Calculated properties

Crystal, Space group, System, experimental value, Method, Result
chalcopyrite cadmium silicon arsenide, -, -, "density 5.12 g/cm³ (chalcopyrite, X-ray density, X-ray diffraction), a = 5.884, c = 10.882 Å (chalcopyrite, 298 K)", DFT (PBE), crystal density 4.863 g/cm3; average distance from each atom to its closest neighbor 2.465 angstrom; a-axis lattice constant 5.978 angstrom; unit-cell edge length c 11.10 angstrom; average distance from the Cd site to its 4 nearest neighbors 2.675 angstrom
Sn₃Nb₃C₄Ge₂, P3m1, -, -, rev-vdW-DF2, crystal density 6.168 g/cm3; average distance from each atom to its closest neighbor 2.221 angstrom; a-axis lattice constant 3.368 angstrom; unit-cell edge length c 22.69 angstrom; mean first-shell distance at the Nb site 2.076 angstrom
La₃GdPt₄Bi₄, P4̄3m, uniaxial strain ∥ [001]: +0.75%, -, DFT (PBE), crystal density 10.89 g/cm3; average distance from each atom to its closest neighbor 2.982 angstrom; shortest Gd–neighbor distance in the first coordination shell 2.938 angstrom; maximum first-shell bond length around gadolinium 2.938 angstrom; average lateral strain -0.207 %
zirconium monogermanide (ZrGe), Fm3̄m, -, -, DFT-LDA, crystal density 7.048 g/cm3; average distance from each atom to its closest neighbor 2.683 angstrom; a-axis lattice constant 5.365 angstrom; average distance from the Ge site to its 6 nearest neighbors 2.683 angstrom
SrAl₂ZrO₆, R32, -, -, DFT (PBEsol), crystal density 5.357 g/cm3; average distance from each atom to its closest neighbor 1.956 angstrom; a-axis lattice constant 5.262 angstrom; unit-cell edge length c 12.75 angstrom; average distance from the Sr site to its 12 nearest neighbors 2.652 angstrom
NiAgIn, P3m1, -, -, DFT (PBEsol), crystal density 9.973 g/cm3; average distance from each atom to its closest neighbor 2.670 angstrom; a-axis lattice constant 4.428 angstrom; unit-cell edge length c 5.519 angstrom; average distance from the Ag site to its 14 nearest neighbors 2.919 angstrom
MnGa₄, Im3̄m, (001) in-plane biaxial strain of +1.2%, -, DFT (PBEsol), crystal density 6.492 g/cm3; average distance from each atom to its closest neighbor 2.403 angstrom; shortest Mn–neighbor distance in the first coordination shell 2.403 angstrom; maximum first-shell bond length around manganese 2.403 angstrom; εzz (z normal to the (001) plane) -0.782 %
Cs₂Sc₂SO₃, R3̄m, -, -, DFT (PBE), crystal density 3.279 g/cm3; average distance from each atom to its closest neighbor 2.460 angstrom; a-axis lattice constant 6.329 angstrom; unit-cell edge length c 19.08 angstrom; average distance from the Sc site to its 3 nearest neighbors 1.934 angstrom
ordered CoTiSi₀.₅Ge₀.₅, P6̄m2, -, -, DFT (PBEsol), crystal density 6.610 g/cm3; average distance from each atom to its closest neighbor 2.458 angstrom; a-axis lattice constant 4.280 angstrom; unit-cell edge length c 4.978 angstrom; average distance from the Ti site to its 11 nearest neighbors 2.636 angstrom
Pb₂SbTaS₆, C2/m, -, -, DFT (PBE), crystal density 6.113 g/cm3; average distance from each atom to its closest neighbor 2.572 angstrom; a-axis lattice constant 12.00 angstrom; b-axis lattice constant 7.036 angstrom; unit-cell edge length c 7.153 angstrom; β angle of the conventional unit cell 125.1 deg
CoCu₄, R3̄m, -, -, DFT (r2SCAN), crystal density 9.143 g/cm3; average distance from each atom to its closest neighbor 2.508 angstrom; a-axis lattice constant 2.508 angstrom; unit-cell edge length c 31.32 angstrom; average distance from the Co site to its 12 nearest neighbors 2.527 angstrom
InBAs₂, R3m, -, -, DFT (r2SCAN), crystal density 5.496 g/cm3; average distance from each atom to its closest neighbor 2.232 angstrom; a-axis lattice constant 3.841 angstrom; unit-cell edge length c 19.54 angstrom; mean first-shell distance at the As site 2.242 angstrom
perovskite cesium cadmium fluoride, -, uniaxial strain ∥ [001]: +1.2%, "unstrained CsCdF3 (perovskite (cubic), Pm-3m): density 5.639 g/cm³ (298 K, X-ray)", DFT (r2SCAN), crystal density 5.521 g/cm3; average distance from each atom to its closest neighbor 2.429 angstrom; shortest Cd–neighbor distance in the first coordination shell 2.237 angstrom; maximum first-shell bond length around cadmium 2.271 angstrom; average lateral strain -0.288 %
Sn₂CdSeTe₂, P3m1, -, -, DFT (PBEsol), crystal density 6.739 g/cm3; average distance from each atom to its closest neighbor 3.001 angstrom; a-axis lattice constant 4.318 angstrom; unit-cell edge length c 10.44 angstrom; average distance from the Cd site to its 6 nearest neighbors 2.951 angstrom
TiWNbC2, R3m, -, -, DFT (r2SCAN), crystal density 9.538 g/cm3; average distance from each atom to its closest neighbor 2.137 angstrom; a-axis lattice constant 3.100 angstrom; unit-cell edge length c 21.88 angstrom; average distance from the Nb site to its 6 nearest neighbors 2.240 angstrom
InGa₂P₃, P3m1, -, -, DFT (PBEsol), crystal density 4.404 g/cm3; average distance from each atom to its closest neighbor 2.380 angstrom; a-axis lattice constant 3.946 angstrom; unit-cell edge length c 9.710 angstrom; average distance from the P site to its 4 nearest neighbors 2.422 angstrom
titanium monoselenide (TiSe), P6₃/mmc, -, "a = 3.56, c = 6.22 Å (NiAs type (B8))", DFT (PBEsol), crystal density 6.374 g/cm3; average distance from each atom to its closest neighbor 2.573 angstrom; a-axis lattice constant 3.360 angstrom; unit-cell edge length c 6.759 angstrom; average distance from the Se site to its 6 nearest neighbors 2.573 angstrom
Sc₄YInN₆, C2/m, -, -, DFT (PBEsol), crystal density 5.410 g/cm3; average distance from each atom to its closest neighbor 2.225 angstrom; a-axis lattice constant 5.586 angstrom; b-axis lattice constant 9.758 angstrom; unit-cell edge length c 5.582 angstrom; β angle of the conventional unit cell 109.3 deg
SnBiSbS₄, I4̄m2, -, -, DFT (PBE), crystal density 5.303 g/cm3; average distance from each atom to its closest neighbor 2.775 angstrom; a-axis lattice constant 5.667 angstrom; unit-cell edge length c 11.27 angstrom; mean first-shell distance at the S site 2.829 angstrom
VNbSe₄, P6̄m2, -, -, PBE+D3(BJ), crystal density 6.283 g/cm3; average distance from each atom to its closest neighbor 2.541 angstrom; a-axis lattice constant 3.365 angstrom; unit-cell edge length c 12.39 angstrom; average distance from the Se site to its 3 nearest neighbors 2.541 angstrom
Fe₅Pd, P3̄m1, -, -, DFT (PBE), crystal density 8.391 g/cm3; average distance from each atom to its closest neighbor 2.541 angstrom; a-axis lattice constant 2.673 angstrom; unit-cell edge length c 12.33 angstrom; average distance from the Pd site to its 12 nearest neighbors 2.675 angstrom
rock-salt lead(II) selenide, Fm3̄m, uniaxial strain ∥ [110]: +1%, "unstrained PbSe (rock salt, Fm-3m): density 8.3 g/cm³ (300 K)", rev-vdW-DF2, crystal density 8.067 g/cm3; average distance from each atom to its closest neighbor 3.084 angstrom; shortest Pb–neighbor distance in the first coordination shell 3.084 angstrom; maximum first-shell bond length around lead 3.091 angstrom; average lateral strain -0.320 %
WNbAl₆, P4/mmm, -, -, DFT (PBEsol), crystal density 5.982 g/cm3; average distance from each atom to its closest neighbor 2.694 angstrom; a-axis lattice constant 3.810 angstrom; unit-cell edge length c 8.390 angstrom; average distance from the W site to its 12 nearest neighbors 2.770 angstrom
ordered In₀.₂₅Ga₀.₇₅Te, P3m1, -, -, PBE+D3(BJ), crystal density 5.578 g/cm3; average distance from each atom to its closest neighbor 2.628 angstrom; a-axis lattice constant 4.138 angstrom; unit-cell edge length c 16.75 angstrom; average distance from the Te site to its 3 nearest neighbors 2.727 angstrom